Calculated properties

[PET-MAD-S 1.6+D3(BJ) (machine-learned potential)] trigonal Al1 Ga1 N3 Y1 (P3m1, #156): volume = 10.6 Å³ per atom
[DFT-PBEsol] orthorhombic iron digermanide (Fmmm, #69), at p = 5 GPa: volume = 13.4 Å³ per atom
[DFT-PBE] tetragonal Co1 Ni1 Si4 (P4/mmm, #123): volume = 13.0 Å³ per atom
[DFT (LDA)] tetragonal ordered Hf0.5Zr0.5O2 (I-4m2, #119): volume = 13.7 Å³ per atom